First-principles data

Calculations on a free-standing (100) slab of tetragonal (P42/nmc) Hf0.5Zr0.5O2 with 8 cation layers (3.6 × 3.6 × 5.2 Å cell setting, Hf/Zr ordered in alternate layers, 3 O removed per 37 Å² of each surface and 2 F added per atom removed) with r2SCAN on r2SCAN+rVV10 geometries (remark: not checked against measurements; it may have no barrier to the lower form; rough, as the bare film leaves this phase; only metastable) yield a ΔE per O → 2 F exchange vs. the bare slab (HF in, H2O out, negative if favorable) of -1.747 eV. Calculations on a free-standing (001) slab of polar orthorhombic (Pca21) HfO2 with 6 cation layers (polar direction [001], HCl taken up on top and bottom (2 each per 26 Å² cell), faces identified by the polarization of the freshly cut slab) with HSE06 on r2SCAN+rVV10 geometries (remark: not checked against measurements; the film left that phase as it relaxed, and what it became depends on the search; rough, as the bare film leaves this phase) yield a [E(slab + n HCl) − E(bare slab) − n E(HCl)]/n of -1.166 eV. With PBEsol on r2SCAN+rVV10 geometries, we obtain for a free-standing (100) slab of tetragonal (P42/nmc) ZrO2 with 8 cation layers (atomic oxygen chemisorbed as peroxide, 3 per side in each 37 Å² surface cell, axes of the 3.6 × 3.6 × 5.2 Å cell) (remark: not checked against measurements; it may have no barrier to the lower form; rough, as the bare film leaves this phase; only metastable) an E_ads per O bound as peroxide (vs. bare film + O2, negative if favorable) of 0.576 eV.